{"compound": "adsorption structure of CO on bare, non-hydroxylated β-Mo2N(001)", "system": "undissociated, 0.69 molecules/nm²", "method": "r²SCAN+rVV10", "remark": "the surface is metastable, as it has a lower form", "deformation energy of the surface [eV]": 0.36, "deformation energy of the adsorbate [eV]": 0.94, "interaction energy of the deformed adsorbate and surface [eV]": -3.33, "nonlocal dispersion term of the adsorption energy [eV]": -0.20, "zero-point energy change on adsorption [eV]": 0.04, "highest harmonic wavenumber of the adsorbate [cm-1]": 1330}
{"compound": "CaNi2Ge2", "space_group": "I4/mmm, #139", "method": "DFT-r2SCAN", "lattice constant a [Å]": 4.048, "lattice constant c [Å]": 9.981}
{"compound": "Sn-doped Σ5 (210)[001] symmetric tilt grain boundary in bcc Mo", "system": "GB solute coverage = 1.13 atoms nm⁻²", "method": "DFT-PBEsol", "remark": "the same calculation in r2SCAN missed its lab check", "segregation energy from its most stable site in bulk Mo (negative if bound) (most stable site) [eV]": -0.86}
{"compound": "α-gallium sesquioxide", "space_group": "R-3c, #167", "system": "Na_{Ga}, charge state -2, free-carrier scattering neglected, defect concentration 1 × 10²⁰ cm⁻³, directionally averaged", "method": "PBEsol (partly with r²SCAN force constants) + T-matrix and Boltzmann transport", "remark": "the same calculation in r2SCAN missed its lab check on dopants that give free carriers; the defect's scattering is probably a little low", "reduction of the lattice thermal conductivity at 300 K [%]": 6.9, "added thermal resistivity at 300 K [m K/kW]": 4.9}
{"compound": "a parallel bilayer of ZrSe2 on GaSe in AbbA BcA stacking", "system": "sites lettered from the bottom, anions in capitals, strained to a common lattice", "method": "optB86b-vdW", "remark": "not checked against measurements; sensitive to the choice of valence shells", "interlayer spacing between the facing atomic planes [Å]": 3.093}
{"compound": "AlCp adsorbed on Al/Sc-terminated Al3Sc(111)", "method": "r²SCAN+rVV10//rev-vdW-DF2", "remark": "the same calculation in rev-vdW-DF2 missed its lab check", "formation energy (against AlCp(g)) [eV]": -2.11, "formation energy (against Al(s), CH4(g) and H2(g)) [eV]": 5.63}
{"compound": "Al7BN8", "space_group": "Cm, #8", "system": "Na_{i}, ordered alloy", "method": "r²SCAN with HSE06 band edges", "remark": "a lower state may be missing; the carriers may be the host's own; such peaks were too low in GaN", "emission peak if radiative (hole capture at charge 0) [eV]": 2.39}
{"compound": "α-cristobalite SiO2(101) with 4.9 single silanols per nm²", "system": "reaction O-SiMe3* + SiH2(NEt2)2 → O-SiH2(NEt2)* + SiMe3(NEt2) (inhibitor's displacement; following O-H* + SiMe3(NMe2) → O-SiMe3* + HNMe2; the grafted Si is bonded to one O of the surface), 1.63 nm² cell", "method": "r²SCAN+rVV10", "remark": "not checked against measurements; a higher saddle may lie on the way", "activation barrier (from the adsorbed state) [eV]": 2.38, "transition-state energy (relative to the separated reactants) [eV]": 1.36, "reverse barrier (from the adsorbed products) [eV]": 1.97, "overall barrier (largest rise from any state to a later one, desorption included) [eV]": 2.38}
{"compound": "t-phase HfO2 (space group P42/nmc) with 3.12 cation% La and 3.12 cation% Ta", "system": "fully relaxed, single Hf30LaTaO64 SQS", "method": "r²SCAN+rVV10", "remark": "not checked against measurements; the tetragonal cell is distorted, and is tetragonal only on average", "Hill bulk modulus [GPa]": 195, "Hill shear modulus [GPa]": 51}
{"compound": "Mg-doped GaAs (F-43m, 8.1×10²⁰ cm⁻³, 3.7% of Ga sites substituted)", "system": "neutral dopants in a periodic supercell, undoped r2SCAN lattice parameters, without SOC", "method": "HSE06 on r²SCAN geometries", "remark": "not checked against measurements", "Fermi level below the valence band edge (undoped host with as many holes in jellium) [eV]": 0.264}
{"compound": "OH-terminated a-WO3 (4.1 OH/nm²) as a model for tungsten native oxide", "system": "MoO2Cl2 adsorbed on a full inhibitor layer of (dimethylamino)trimethylsilane (bound by SiMe3(NMe2) + H* → SiC3H9* + C2H7N; 2.7 per nm²), supercell area 1.46 nm², p_gas = 10 Pa", "method": "transition-state theory on HSE06-D3(BJ)//r²SCAN+rVV10", "remark": "not checked against measurements; one patch of a glass that a learned potential made; with estimated vibrations", "log10 of the equilibrium fractional coverage by the intact molecule, ignoring reactions (400 °C)": -9.2}
{"compound": "pair of neutral Mg and Co atoms in vacuum", "system": "lowest-energy state found, with respect to the isolated atoms", "method": "scalar-relativistic LDA", "remark": "not checked against measurements", "interaction energy (0.15 Å apart) [eV]": 10941.0, "interaction energy (0.2 Å apart) [eV]": 6237.0, "interaction energy (0.25 Å apart) [eV]": 3956.2, "interaction energy (0.3 Å apart) [eV]": 2633.9, "interaction energy (0.35 Å apart) [eV]": 1768.2, "interaction energy (0.4 Å apart) [eV]": 1221.6}
{"compound": "Hf0.5Zr0.5O2 (Pbcn, SG 60) with titanium at 6.25% of cation sites", "system": "in-plane lattice fixed to the polar phase's (001) plane at 0% biaxial strain, most stable orientation of this phase, one Hf15Zr15Ti2O64 special quasirandom structure", "method": "DFT-PBEsol", "remark": "not checked against measurements", "shortest edge of the pseudocubic cell [Å]": 5.014, "middle edge of the pseudocubic cell [Å]": 5.234, "longest edge of the pseudocubic cell [Å]": 5.589}
{"compound": "amorphous HfO2 with 6.7×10¹⁴ OH/cm²", "system": "inhibitor layer of butyltrihydroxysilane (bound by Si(nBu)(OH)3 + OH* → SiC4H11O3* + H2O), lateral cell area: 1.19 nm²", "method": "optB88-vdW//r²SCAN+rVV10", "remark": "r2SCAN+rVV10 missed its lab check on layers' densities and losses; one patch of a glass that a learned potential made; sensitive to the site; some protons have moved", "reaction energy per added molecule (from 0 to 0.8 per nm²) [eV]": -1.45, "reaction energy per added molecule (from 0.8 to 1.7 per nm²) [eV]": -1.37, "reaction energy per added molecule (from 1.7 to 2.5 per nm²) [eV]": -1.04, "reaction energy per added molecule (from 2.5 to 3.3 per nm²) [eV]": -1.06, "reaction energy per added molecule (from 3.3 to 4.2 per nm²) [eV]": -0.66, "reaction energy per added molecule (from 4.2 to 5 per nm²) [eV]": -0.11}
{"compound": "zinc-blende ZnS", "space_group": "F-43m", "system": "Na on Zn's site, in its lowest form at each charge", "method": "DD-r²SCAN", "remark": "not checked against measurements", "isotropic principal value of the elastic dipole (positive if it expands the crystal) (charge -1, Fermi level at the valence band top) [eV]": 5.6}
{"compound": "SiMe3(OMe) adsorbed on fluorinated α-Al2O3(0001), with 15.3 bridging F per nm²", "system": "undissociated, 0.73 molecules/nm²", "method": "HSE06-D3//r²SCAN+rVV10", "remark": "not checked against measurements", "adsorption energy (negative if bound) [eV]": -0.50}
{"compound": "Ga-doped wurtzite Al0.67Sc0.33N with Ga on 8.33% of cation sites", "system": "(0001) thin film under -1% biaxial strain, one quasirandom Al28Sc16Ga4N48 supercell", "method": "DFT-r2SCAN", "remark": "the same calculation in r2SCAN+rVV10 missed its lab check", "optical permittivity perpendicular to c": 5.03, "optical permittivity along c": 5.25}
{"compound": "gaseous Cu(iPr-amd)", "system": "10 Pa in 100 Pa of N2, iPr-amd: N,N'-diisopropylacetamidinate", "method": "PBE0-D3(BJ)", "remark": "not checked against measurements", "log10 of the equilibrium fraction of formula units that are monomers (100 °C)": -20.6, "log10 of the equilibrium fraction of formula units that are monomers (200 °C)": -14.5, "log10 of the equilibrium fraction of formula units that are monomers (300 °C)": -10.6, "log10 of the equilibrium fraction of formula units that are monomers (400 °C)": -7.8}
{"compound": "atomic I adlayer on Si-terminated NiSi2(111)", "system": "simulation cell of 1.15 nm² in the surface plane", "method": "RPBE//rev-vdW-DF2", "remark": "not checked against measurements", "mean formation energy per adsorbate (6.1 per nm², against I2(g)) [eV]": -0.71, "mean formation energy per adsorbate (6.9 per nm², against I2(g)) [eV]": -0.64, "mean formation energy per adsorbate (7.8 per nm², against I2(g)) [eV]": -0.59}
{"compound": "polar orthorhombic (Pca21) ZrO2 with Sb on 18.8% of the cation sites and compensating vacancies on 4.69% of the O sites", "system": "stress-free, one quasi-random Zr26Sb6O61 cell, single domain, axis 1 the long one and 3 along the polarization as counted from fluorite", "method": "DFT-HSE06", "remark": "not checked against measurements; uncertain, as one strain is very soft", "piezoelectric constant d33 [pm/V]": -3.7, "piezoelectric constant d31 [pm/V]": -12.0, "piezoelectric constant d32 [pm/V]": -6.8, "piezoelectric constant d15 [pm/V]": -26.4, "piezoelectric constant d24 [pm/V]": 4.8}
{"compound": "N in place of O at the 180° domain wall on (100) in polar orthorhombic (Pca21) Hf0.5Zr0.5O2", "system": "with the tetragonal pattern reversed and the polar layers in register, cations ordered in planes that alternate along c, charge -1, defect at (0.25, 0.75, 0.25) of the non-polar parent's cell, 3-fold O site, one defect per 51 Å² of wall, wall moving with oxygen crossing the cation plane", "method": "r²SCAN on r²SCAN+rVV10 geometries", "remark": "not checked against measurements", "barrier for the same area of wall without the defect [eV]": 0.105}
{"compound": "SiClN(CH3)2 adsorbed on the Si-terminated Mo5Si3(110) surface", "method": "rev-vdW-DF2", "remark": "this method missed its lab check", "formation energy (against CH4(g), NH3(g), SiH4(g), HCl(g) and H2(g)) [eV]": -0.59}
{"compound": "dissociative attachment of a free electron to GaHBr2 (gas phase, products GaHBr⁻ and Br)", "method": "r²SCAN-D4//ωB97X-D3(BJ)", "remark": "not checked against measurements", "thermochemical threshold energy at 0 K [eV]": 1.78}
{"compound": "saddle point for C migration into the Ta(110) surface", "system": "1.6 C/nm², most stable surface site ↔ most stable subsurface site within the top 2.15 Å", "method": "rev-vdW-DF2", "largest displacement of a host atom [Å]": 0.36, "strain energy of the host lattice [eV]": 0.81}